1. CaHg5In2 (I4/mmm), (114) surface: r²SCAN work function φ 3.86 eV
2. GaHfCu2 (No. 225), (110) surface: r²SCAN work function φ 4.43 eV
3. Al5RuMn4 (No. 83), (110) surface: r²SCAN work function φ 4.10 eV
4. In3Rh2Ti3 (No. 189), (10-10) surface: r²SCAN work function φ 4.27 eV
5. Pb3SiO8 (No. 154), (0001) surface: r²SCAN work function φ 6.90 eV
6. HgPo (No. 225), (311) surface: r²SCAN work function φ 4.65 eV
7. Cr2CeSi2C (No. 123), (113) surface: r²SCAN work function φ 4.00 eV
8. Cr5Ba5O14 (No. 164), (10-10) surface: r²SCAN work function φ 3.32 eV
9. B2 AlRu (No. 221), (210) surface: r²SCAN work function φ 4.33 eV
10. Cu4Nb5Si4 (No. 87), (110) surface: r²SCAN work function φ 4.22 eV
11. Ti5Sr5O13 (No. 2), (011) surface: r²SCAN work function φ 2.46 eV
12. Ti2BC (No. 63), (101) surface: r²SCAN work function φ 4.18 eV
13. CuZr2 (No. 139), (102) surface: r²SCAN work function φ 3.81 eV
14. Hf5Si4 (P41212), (102) surface: r²SCAN work function φ 3.98 eV
15. B2 IrSc, (111) surface: r²SCAN work function φ 3.79 eV
16. ScNiCu (Cmcm), (130) surface, no spin: r²SCAN work function φ 3.82 eV
17. Pt3Gd (No. 221), (221) surface: r²SCAN work function φ 4.18 eV
18. NbSiO4 (No. 59), (211) surface: r²SCAN work function φ 4.35 eV
19. tetragonal Fe3B (No. 82), (100) surface: r²SCAN work function φ 4.26 eV
20. Zr (Fm-3m), (110) surface: r²SCAN work function φ 3.17 eV [experiment: Zr (P63/mmc): work function 4.05 eV (thermionic)]
21. ZnCo2Gd2 (No. 71), (112) surface: r²SCAN work function φ 3.22 eV
22. Sn3Hf5C (No. 193), (21-30) surface: r²SCAN work function φ 4.42 eV
23. Zr4C2O (No. 12), (100) surface: r²SCAN work function φ 4.42 eV
24. Y2Ni3Ir (R-3m), (01-12) surface, no spin: PBEsol work function φ 3.55 eV
25. L10 NiPt (P4/mmm), (001) surface: r²SCAN work function φ 4.24 eV
26. Al2Co3B2 (No. 10), (21-1) surface: r²SCAN work function φ 4.85 eV
27. Zr3Y2Si4 (No. 14), (100) surface: r²SCAN work function φ 4.53 eV
28. Fe5B2 (No. 15), (11-3) surface: r2SCAN+rVV10 work function φ 4.47 eV
29. W2Sc (No. 227), (111) surface: r²SCAN work function φ 2.96 eV
30. Sr7Pb3N2 (Pmna), (021) surface: r²SCAN work function φ 2.55 eV
31. TaGeSi (No. 153), (11-20) surface: r²SCAN work function φ 4.29 eV
32. Sn3Au2Ba3 (No. 63), (041) surface: r²SCAN work function φ 2.69 eV